Calculated properties

| Compound | Case | Theory | Minimum Cl–Ir separation [angstrom] | Bader charge of the Cl solute [e] | Expansion normal to the boundary relative to the clean boundary [angstrom] |
|---|---|---|---|---|---|
| Cl at the Σ11 (113)[1-10] STGB in fcc Ir | dopant on Ir site, 2.72 dopant atoms/nm² | r2SCAN | 2.28 | -0.33 | 0.06 |